Calculated properties

Task: estimate the DFT-HSE06 result for Ag2 Ba1 Sr1 Zn2 (11-20) (P-3m1, no. 164) (t_film = 4.6 Å) (remark: doubtful: it includes the strain energy of another functional's geometry).
Answer: surface energy per unit area 0.61 J/m^2

Q: What does WC give for Br1 H1 K2 O1 (100) (P2_1/m, no. 11) (t_film = 12.6 Å) (remark: doubtful: it includes the strain energy of another functional's geometry)?
A: The surface energy per unit area is 0.18 J/m^2.

Q: What does DFT (LDA) give for Bi1 K1 S1 Te1 (11-20) (R3m, no. 160) (t_film = 4.3 Å) (remark: doubtful: it includes the strain energy of another functional's geometry)?
A: The surface energy per unit area is 0.37 J/m^2.

Task: estimate the DFT-r2SCAN result for Al1 In4 P2 Sb3 (100) (C2, no. 5) (t_film = 14.6 Å).
Answer: surface energy per unit area 0.73 J/m^2

Q: What does DFT-HSE06 give for Cd1 Pb1 S3 Sn1 (11-20) (P3m1, no. 156) (t_film = 6.0 Å)?
A: The surface energy per unit area is 0.34 J/m^2.

Q: What does DFT-r2SCAN give for Ga3 Rh1 (100) (P4_2/mnm, no. 136) (t_film = 6.5 Å)?
A: The surface energy per unit area is 1.49 J/m^2.

Task: estimate the EAM (force field) result for Mo6 Ta2 W1 (001) (C2/m, no. 12) (t_film = 9.8 Å).
Answer: surface energy per unit area 2.93 J/m^2

Q: What does DFT-r2SCAN give for the (110) surface of Zr2FeIn (P4/mmm) (11.1 Å film) (remark: doubtful)?
A: The surface energy per unit area is 1.54 J/m^2.

Q: What does DFT-HSE06 give for Se4 V5 (110) (I4/m, no. 87) (t_film = 13.0 Å) (remark: doubtful: it includes the strain energy of another functional's geometry)?
A: The surface energy per unit area is 0.42 J/m^2.

Task: estimate the DFT-PBEsol result for O3 Sr1 Tc1 (100) (C2/m, no. 12) (t_film = 18.2 Å).
Answer: surface energy per unit area 0.47 J/m^2

Task: estimate the DFT-PBEsol result for Ba1 Cu2 Si1 (100) (Pmmn, no. 59) (t_film = 12.5 Å).
Answer: surface energy per unit area 0.95 J/m^2

Task: estimate the EAM (force field) result for Ag1 Ti2 (101) (I4/mmm, no. 139) (t_film = 11.3 Å).
Answer: surface energy per unit area 1.36 J/m^2

Q: What does MS-PBEl give for Si2 W1 Zr2 (100) (P4/mbm, no. 127) (t_film = 13.3 Å) (remark: doubtful: it includes the strain energy of another functional's geometry)?
A: The surface energy per unit area is 2.57 J/m^2.

Task: estimate the WC result for Mg5 Zr4 (110) (I4/mmm, no. 139) (t_film = 13.9 Å) (remark: doubtful: it includes the strain energy of another functional's geometry).
Answer: surface energy per unit area 2.02 J/m^2

Q: What does optB86b-vdW give for wurtzite MnTe (11-20) (t_film = 6.6 Å) (remark: not the ground state; doubtful: it includes the strain energy of another functional's geometry)?
A: The surface energy per unit area is 0.48 J/m^2.

Q: What does DFT-PBEsol give for Br2 Ca1 Cl1 K1 (110) (Cmcm, no. 63) (t_film = 12.1 Å)?
A: The surface energy per unit area is 0.31 J/m^2.

Q: What does DFT-r2SCAN give for Hf1 O8 Ru1 W2 (010) (Cmm2, no. 35) (t_film = 10.3 Å)?
A: The surface energy per unit area is 1.11 J/m^2.

Task: estimate the DFT-r2SCAN result for Hf1 Ru1 Si1 (010) (Pnma, no. 62) (t_film = 6.1 Å).
Answer: surface energy per unit area 2.61 J/m^2

Task: estimate the MS-B86bl result for In3 S2 Se2 (001) (C2/m, no. 12) (t_film = 6.6 Å) (remark: doubtful: it includes the strain energy of another functional's geometry).
Answer: surface energy per unit area 0.15 J/m^2

Q: What does SevenNet-l3i5 (machine-learned potential) give for the (001) surface of Ca4Mg (P-421c) (7.7 Å film)?
A: The surface energy per unit area is 0.44 J/m^2.

Task: estimate the r2SCAN+D3(BJ) result for Cu2 Hf1 S3 (010) (P2_1/m, no. 11) (t_film = 7.3 Å).
Answer: surface energy per unit area 0.73 J/m^2

Task: estimate the PET-OMat-S (machine-learned potential) result for Ir2 Si2 Sr1 (100) (I4/mmm, no. 139) (t_film = 16.4 Å).
Answer: surface energy per unit area 1.50 J/m^2

Q: What does PET-OMAD-S (machine-learned potential) give for the (100) surface of Ca2Mg5Y (I4/mmm) (10.7 Å film)?
A: The surface energy per unit area is 0.64 J/m^2.

Task: estimate the DFT-r2SCAN result for Ag5 Ir1 Sc6 (010) (Cmmm, no. 65) (t_film = 14.3 Å).
Answer: surface energy per unit area 1.21 J/m^2